Relaxed structures from a DFT study of a free-standing (001) film of 6 cation layers cut from polar orthorhombic (Pca21) HfO2; polar axis c, 1×2 cell, with 2 × (OH⁻ added on the positive face and H⁺ added on the negative face), doped with 1 Nb for Hf and 1 N for O per 52 Å² cell

They can include metastable forms, forms that only their symmetry keeps from distorting, and reference structures, such as a clean host or a free molecule. Many lattices were held, and may come from another functional. Learned potentials proposed many of the starting structures, and made any amorphous part.

A film (4 H, 23 Hf, 1 N, 1 Nb and 49 O atoms), relaxed in r2SCAN+rVV10:
78
Lattice="5.0147 0 0 0 10.4495 0 0 0 30.5" pbc="T T F"
H 1.516 1.922 7.003
O 2.138 1.288 7.391
O 2.689 4.143 7.442
H 3.45 4.762 7.394
O 4.647 5.977 8.067
O 0.588 8.599 8.143
O 0.28 3.209 8.278
O 4.358 0.6 8.686
Hf 3.515 2.448 8.687
Hf 1.179 4.898 8.736
Hf 1.173 10.404 8.775
Hf 4.035 7.683 8.882
O 2.357 6.5 9.724
O 2.763 9.15 9.746
O 2.164 1.336 9.991
O 2.677 3.864 9.978
O 0.406 4.625 10.658
O 4.694 7.196 10.664
O 0.469 9.796 10.716
O 4.499 2.108 10.792
Hf 3.7 0.256 11.098
Hf 1.503 8.048 11.137
Hf 3.618 5.357 11.19
Hf 1.308 2.792 11.282
O 2.334 6.59 12.373
O 2.827 9.194 12.358
O 2.305 1.344 12.455
O 2.723 3.992 12.477
O 4.64 5.86 13.049
O 4.653 0.646 13.072
O 0.509 8.454 13.07
O 0.435 3.276 13.178
Hf 3.69 2.41 13.694
Hf 1.356 5.066 13.737
Hf 3.762 7.659 13.659
Hf 1.379 10.26 13.661
O 2.377 6.463 14.919
O 2.327 1.228 14.953
O 2.762 3.85 14.975
O 2.805 9.073 14.953
O 4.659 1.939 15.546
O 4.722 7.126 15.487
O 0.443 9.782 15.528
O 0.442 4.58 15.642
Hf 3.721 0.167 16.187
Hf 1.375 2.771 16.199
Hf 3.695 5.421 16.226
Hf 1.4 7.992 16.156
O 2.344 1.374 17.455
O 2.76 3.979 17.474
O 2.34 6.613 17.453
O 2.786 9.228 17.608
O 0.394 8.458 17.876
O 4.731 0.754 17.958
O 0.397 3.293 18.092
O 4.641 5.973 18.147
Hf 3.691 2.409 18.68
Hf 1.349 5.081 18.675
Hf 1.3 10.222 18.689
Hf 3.753 7.746 18.869
O 2.689 3.804 19.924
O 2.31 6.377 19.949
O 4.807 9.451 19.932
O 2.333 1.201 19.968
O 2.35 9.086 20.371
O 4.727 1.732 20.739
O 0.228 4.406 20.694
O 4.601 7.037 20.79
Hf 1.485 2.781 21.228
Hf 3.454 5.267 21.232
Hf 3.739 0.096 21.255
Nb 0.994 8.123 21.468
O 2.532 4.006 22.432
O 2.054 7.095 22.461
O 0.046 9.452 22.461
N 2.235 1.126 22.648
H 1.515 0.466 22.956
H 2.603 1.551 23.497

A film (4 H, 23 Hf, 1 N, 1 Nb and 49 O atoms), relaxed in r2SCAN+rVV10:
78
Lattice="5.0147 0 0 0 10.4495 0 0 0 30.4" pbc="T T F"
H 1.529 1.942 7.019
O 2.153 1.305 7.399
H 3.473 4.775 7.403
O 2.711 4.156 7.45
O 4.668 5.99 8.077
O 0.611 8.609 8.135
O 0.301 3.223 8.282
O 4.378 0.609 8.674
Hf 3.537 2.457 8.693
Hf 1.201 4.909 8.743
Hf 1.191 10.412 8.774
Hf 4.063 7.697 8.89
O 2.381 6.512 9.732
O 2.782 9.158 9.75
O 2.184 1.339 10
O 2.696 3.873 9.984
O 0.427 4.635 10.667
O 4.718 7.206 10.673
O 0.479 9.794 10.707
O 4.52 2.113 10.785
Hf 3.719 0.264 11.103
Hf 1.529 8.06 11.142
Hf 3.636 5.367 11.197
Hf 1.328 2.799 11.283
O 2.357 6.605 12.379
O 2.839 9.212 12.365
O 2.317 1.35 12.478
O 2.746 3.999 12.483
O 4.674 0.646 13.055
O 4.66 5.886 13.056
O 0.538 8.472 13.09
O 0.446 3.287 13.16
Hf 3.716 2.408 13.704
Hf 1.364 5.068 13.729
Hf 3.793 7.684 13.66
Hf 1.391 10.281 13.691
O 2.387 6.491 14.919
O 2.809 9.082 14.936
O 2.34 1.223 14.997
O 2.78 3.859 14.992
O 4.704 1.901 15.483
O 4.714 7.185 15.538
O 0.428 4.611 15.575
O 0.421 9.736 15.601
Hf 1.474 7.994 16.097
Hf 1.398 2.775 16.176
Hf 3.688 5.435 16.249
Hf 3.738 0.205 16.265
O 2.198 6.654 17.468
O 2.356 1.474 17.575
O 2.7 4.066 17.556
O 2.611 9.217 17.579
O 0.256 3.298 17.797
O 4.743 0.692 17.943
O 4.586 6.119 18.035
Hf 1.105 4.935 18.661
Hf 1.417 0.054 18.893
Hf 3.742 2.571 18.868
Hf 3.464 7.66 18.95
O 0.198 8.742 19.163
O 2.02 6.308 19.943
O 2.167 3.631 20.011
O 2.789 1.193 20.138
O 4.641 4.153 20.125
O 0.328 1.297 20.239
O 2.502 9.045 20.288
O 4.377 6.791 20.748
Hf 0.954 7.948 21.103
Hf 3.158 5.132 21.163
Hf 4.031 0.464 21.63
Nb 1.514 2.36 21.677
O 5.01 9.292 22.146
O 4.9 2.076 22.526
O 2.26 3.894 22.496
O 2.379 1.019 22.625
N 2.22 6.789 22.55
H 2.932 7.434 22.897
H 1.78 6.399 23.381
